First-principles data

crystal  case  functional  remark  result
CHOH adsorbed on Rh(111) precovered with 1.3 acac per nm²  1.57 nm² cell, acac: acetylacetonate  r2SCAN+rVV10//rev-vdW-DF2  the same calculation in rev-vdW-DF2 missed its lab check on clean surfaces; the slab's lower magnetic state isn't used  ΔE_form with CH4, H2O and H2 gases as the energy reference 0.97 eV
cyclo[CCCHCHCH](ads) on CoSi2(110), Co/Si-terminated  -  r2SCAN+rVV10//rev-vdW-DF2  the same calculation in rev-vdW-DF2 missed its lab check; the surface itself rearranges  energy of formation from CH4(g) and H2(g) 6.07 eV
Sc(cyclo[C(CH2)CHCHCHCH])(MeCp)2 adsorbed on Sc/Si-terminated ScSi(010) (axes c < a < b)  -  optB88-vdW//rev-vdW-DF2  the same calculation in rev-vdW-DF2 missed its lab check; an adsorbate's ring lies on the surface, and has nearly left its metal  ΔEf (vs. Sc(s), CH4(g), H2(g)) 13.17 eV
AlH(Me-amd) adsorbed on Al-terminated Ni2Al3(10-11)  Me-amd: N,N'-dimethylacetamidinate  RPBE//rev-vdW-DF2  the same calculation in rev-vdW-DF2 missed its lab check  formation energy ΔEf with respect to solid aluminum and gaseous CH4, NH3 and H2 3.86 eV